Computed values

Calculations on SrLa2WO7 (P21/c) with hybrid DFT (HSE06) yield a heat of formation of -3.08 eV per atom.

With hybrid DFT (HSE06), we obtain for La2MnO2Se2 (Cmc2_1) a calculated band gap of 2.69 eV.

Calculations on Sr2Ir2CuSi3 (Amm2) (spin-orbit: if heavy) with Eliashberg theory (on r2SCAN's linear response, with PBEsol's spin-orbit correction) yield a superconducting critical temperature Tc from the isotropic Eliashberg equations of 0.2 K, an anisotropic Eliashberg Tc (r2SCAN, with any spin-orbit correction) of 0.2 K, a λ of 0.39, an Allen-Dynes logarithmic average frequency ωln (r2SCAN, any SOC correction included) of 14.4 meV, a Sommerfeld coefficient γ (r2SCAN, SOC-corrected where applicable) of 11.03 mJ/(mol K²) and a defect-free London length λL calculated with r2SCAN, including the spin-orbit correction if any of 79 nm.

With a learned potential, harmonic, on a structure that the potential relaxed and DFT didn't, we obtain for Mg4Nb2O9 (P-3c1) a frequency of the softest zone-centre optic mode with a machine-learning interatomic potential (negative when imaginary) of 92 1/cm, a maximum phonon frequency at Γ from a machine-learned interatomic potential (no NAC) of 823 1/cm, a lowest cell-doubling zone-boundary phonon frequency (MLIP, imaginary modes shown as negative) of 49 1/cm, a most negative phonon frequency (MLIP, 0 if no imaginary modes) of 0 1/cm, a highest phonon wavenumber calculated with a machine-learning force field of 882 1/cm and an average vibrational frequency calculated with a machine-learned force field of 398.6 1/cm.

With DFT (r2SCAN), we obtain for La4Ni3Ir (Pmm2) a phonon-limited resistivity at 300 K along the most conductive direction (r2SCAN) of 33.67 micro-ohm cm.

With hybrid DFT (HSE06), we obtain for RbNa2TaO4 (I-42m) a calculated band gap of 5.57 eV.

With Eliashberg theory (on r2SCAN's linear response, with PBEsol's spin-orbit correction), we obtain for TlCu4Se3 (P4/mmm) a Sommerfeld coefficient γ (r2SCAN, SOC-corrected where applicable) of 8.98 mJ/(mol K²), an anisotropic Eliashberg Tc (r2SCAN, with any spin-orbit correction) of 0.0 K, a λ of 0.29, a superconducting critical temperature Tc from the isotropic Eliashberg equations of 0.0 K, a λep⟨(ħω)²⟩ in r²SCAN, including any correction for spin–orbit coupling of 38 meV² and an Allen-Dynes logarithmic average frequency ωln (r2SCAN, any SOC correction included) of 7.9 meV.

With DFT (r2SCAN), we obtain for Ni2ZnSi2 (P-3m1) a heat of formation of -0.37 eV per atom.

Calculations on Sr6Y2Al4O15 (C2) with an independent-particle absorption spectrum (r2SCAN, shifted to HSE06's gap) yield a sub-direct-gap refractive index n(589 nm) of 1.79, a calculated offset of the absorption edge above Eg of 0.34 eV, an optical anisotropy Δn (589 nm) of 0.021 and a refractive index n (λ = 589 nm) of 1.792.

With r2SCAN+D4, we obtain for LaHg2 (P6/mmm) a magnetization M of 0.08 Bohr magnetons per atom.

Calculations on LaOS (Cmce) with DFT (r2SCAN) yield a magnetization M of 0.00 Bohr magnetons per atom.

Calculations on Hf3O (R-3c) (wavelength: 555, thickness: 200) with DFT (PBEsol) yield a smallest eigenvalue of the plasma frequency tensor of 1.77 eV, a second-largest principal plasma energy ħω_p as a fraction of the largest of 0.63, a reflectance (555 nm) of 50 %, a negative of the ratio of the real to the imaginary part of the permittivity at 555 nm of 0.00, a CIELAB L* of 76.2 and a CIELAB red–green component of -1.

With isotropic Eliashberg theory in r2SCAN, we obtain for Ba2CuZn (P6_3/mmc) a superconducting critical temperature Tc from the isotropic Eliashberg equations of 0.4 K.

Calculations on Na4ZnO3 (Cc) with r2SCAN+U yield a crystallographic density Dx of 2.91 g cm⁻³ and a decomposition energy ΔEd (compound minus competing phases) of 28 meV atom⁻¹.

With Boltzmann equation in the hybrid HSE06, we obtain for NiGeO3 (R-3) a wave-like tunneling fraction of κL at 300 K from the Boltzmann transport equation with HSE06 of 1.86 % and a HSE06-BTE average phonon linewidth normalized by frequency at 300 K of 1.30 %.

With DFT (r2SCAN), we obtain for FeAlSi (Cmce) a crystallographic density Dx of 4.46 g cm⁻³, a decomposition energy ΔEd (compound minus competing phases) of 171 meV atom⁻¹, a cohesive energy Ec of 4.41 eV per atom and a density of states at the Fermi level of 0.36 per eV per atom.